| crystal | space group | method | result |
|---|---|---|---|
| InMo3Cr2V6 | Immm | r2SCAN | mass per unit volume 8.023 g/cc; avg. NN distance rNN 2.558 Å; lattice parameter along the a axis 4.304 Å; lattice parameter b 6.111 Å; cell parameter along the c axis 12.79 Å; Cr–neighbour distance averaged over the 8 closest atoms 2.575 Å |
| PbCdSn2Te4 | Pmmm | PBEsol | mass per unit volume 7.242 g/cc; avg. NN distance rNN 3.078 Å; lattice parameter along the a axis 4.415 Å; lattice parameter b 6.289 Å; cell parameter along the c axis 8.814 Å; Te–neighbour distance averaged over the 6 closest atoms 3.129 Å |
| Cu4C4N4Se3S | R3m | HSE06 | mass per unit volume 3.282 g/cc; avg. NN distance rNN 1.506 Å; lattice parameter along the a axis 8.110 Å; cell parameter along the c axis 16.71 Å; mean nearest-neighbour (NN) separation for sulfur 1.668 Å; mean nearest-neighbour (NN) separation for selenium 1.820 Å |
| HfZr2TiO8 | Imm2 | PBEsol | mass per unit volume 6.175 g/cc; avg. NN distance rNN 2.012 Å; lattice parameter along the a axis 6.756 Å; lattice parameter b 6.758 Å; cell parameter along the c axis 6.323 Å; Hf–neighbour distance averaged over the 6 closest atoms 2.071 Å |
| Pd4Ni2Ge3 | Amm2 | r2SCAN | mass per unit volume 9.948 g/cc; avg. NN distance rNN 2.469 Å; lattice parameter along the a axis 3.210 Å; lattice parameter b 11.79 Å; cell parameter along the c axis 6.716 Å; Pd–neighbour distance averaged over the 4 closest atoms 2.513 Å |
| ZrHfSi4C6 | Cm | HSE06 | mass per unit volume 5.241 g/cc; avg. NN distance rNN 1.925 Å; lattice parameter along the a axis 5.562 Å; lattice parameter b 9.879 Å; cell parameter along the c axis 5.562 Å; conventional-cell β 109.7 ° |
| Ga2Al2InSb5 | Imm2 | r2SCAN | mass per unit volume 5.021 g/cc; avg. NN distance rNN 2.679 Å; lattice parameter along the a axis 4.410 Å; lattice parameter b 22.04 Å; cell parameter along the c axis 6.242 Å; Al–neighbour distance averaged over the 4 closest atoms 2.684 Å |
| Pb3Co11Si2 | P4/mmm | PBEsol | mass per unit volume 10.99 g/cc; avg. NN distance rNN 2.413 Å; lattice parameter along the a axis 6.085 Å; cell parameter along the c axis 5.412 Å; Si–neighbour distance averaged over the 8 closest atoms 2.328 Å; Pb–neighbour distance averaged over the 8 closest atoms 2.634 Å |
| WNb3S8 | R-3m | r²SCAN+D3(BJ) | mass per unit volume 5.181 g/cc; avg. NN distance rNN 2.443 Å; lattice parameter along the a axis 6.643 Å; cell parameter along the c axis 18.09 Å; Nb–neighbour distance averaged over the 6 closest atoms 2.466 Å; W–neighbour distance averaged over the 6 closest atoms 2.427 Å |
| Ge2Bi3SbTe8 | Pm | r²SCAN+rVV10 | mass per unit volume 7.034 g/cc; avg. NN distance rNN 2.991 Å; lattice parameter along the a axis 7.486 Å; lattice parameter b 4.318 Å; cell parameter along the c axis 14.20 Å; conventional-cell β 100.0 ° |
| Li2K4AsSb | Amm2 | PBEsol | mass per unit volume 2.365 g/cc; avg. NN distance rNN 2.982 Å; lattice parameter along the a axis 6.071 Å; lattice parameter b 10.24 Å; cell parameter along the c axis 8.289 Å; Li–neighbour distance averaged over the 3 closest atoms 2.683 Å |
| Sc3Bi2LaO9 | Cm | r2SCAN | mass per unit volume 6.724 g/cc; avg. NN distance rNN 2.157 Å; lattice parameter along the a axis 14.02 Å; lattice parameter b 3.413 Å; cell parameter along the c axis 8.748 Å; conventional-cell β 99.66 ° |
| Sc5GeSe2S3 | C2/m | r2SCAN | mass per unit volume 4.017 g/cc; avg. NN distance rNN 2.630 Å; lattice parameter along the a axis 11.85 Å; lattice parameter b 5.366 Å; cell parameter along the c axis 7.511 Å; conventional-cell β 107.2 ° |
| Au3Cu4CoRu | Imm2 | r2SCAN | mass per unit volume 13.23 g/cc; avg. NN distance rNN 2.558 Å; lattice parameter along the a axis 3.743 Å; lattice parameter b 8.303 Å; cell parameter along the c axis 8.117 Å; Au–neighbour distance averaged over the 12 closest atoms 2.750 Å |
| Rh2Cs2SeS3 | Cm | HSE06 | mass per unit volume 5.853 g/cc; avg. NN distance rNN 2.657 Å; lattice parameter along the a axis 15.09 Å; lattice parameter b 3.766 Å; cell parameter along the c axis 6.524 Å; conventional-cell β 98.06 ° |
| Ti2ZrHfO8 | P2 | r2SCAN | mass per unit volume 6.487 g/cc; avg. NN distance rNN 1.927 Å; lattice parameter along the a axis 4.893 Å; lattice parameter b 5.173 Å; cell parameter along the c axis 5.030 Å; conventional-cell β 97.17 ° |
| Sn6NiCo3Y | Cm | r2SCAN | mass per unit volume 8.264 g/cc; avg. NN distance rNN 2.563 Å; lattice parameter along the a axis 9.350 Å; lattice parameter b 9.420 Å; cell parameter along the c axis 6.640 Å; conventional-cell β 134.6 ° |
| CdSnBr2I2 | C2/m | r²SCAN+rVV10 | mass per unit volume 5.082 g/cc; avg. NN distance rNN 2.911 Å; Sn–neighbour distance averaged over the 6 closest atoms 3.053 Å |
| PbSn2GeSeTe3 | Pm | PBEsol | mass per unit volume 6.859 g/cc; avg. NN distance rNN 2.932 Å; lattice parameter along the a axis 7.573 Å; lattice parameter b 4.341 Å; cell parameter along the c axis 14.64 Å; conventional-cell β 99.88 ° |
| Al2Cu2PtPd3 | Fmm2 | r2SCAN | mass per unit volume 10.60 g/cc; avg. NN distance rNN 2.610 Å; lattice parameter along the a axis 5.794 Å; lattice parameter b 6.601 Å; cell parameter along the c axis 11.40 Å; Pt–neighbour distance averaged over the 12 closest atoms 2.702 Å |
| ordered Pt3Si0.25Ge0.75 | Cm | r2SCAN | mass per unit volume 17.56 g/cc; avg. NN distance rNN 2.443 Å; lattice parameter along the a axis 7.918 Å; lattice parameter b 7.882 Å; cell parameter along the c axis 7.844 Å; conventional-cell β 92.23 ° |
| Ag3PdNi4 | Fmmm | PBEsol | mass per unit volume 10.43 g/cc; avg. NN distance rNN 2.623 Å; lattice parameter along the a axis 5.369 Å; lattice parameter b 7.328 Å; cell parameter along the c axis 10.76 Å; Pd–neighbour distance averaged over the 12 closest atoms 2.640 Å |
| ZnCdHg3STe4 | Cm | r2SCAN | mass per unit volume 6.862 g/cc; avg. NN distance rNN 2.686 Å; lattice parameter along the a axis 36.75 Å; lattice parameter b 4.483 Å; cell parameter along the c axis 7.787 Å; conventional-cell β 93.88 ° |
| Bi4STeSe4 | Cm | HSE06+D3 | mass per unit volume 7.333 g/cc; avg. NN distance rNN 2.860 Å; lattice parameter along the a axis 20.05 Å; lattice parameter b 4.151 Å; cell parameter along the c axis 7.179 Å; conventional-cell β 96.40 ° |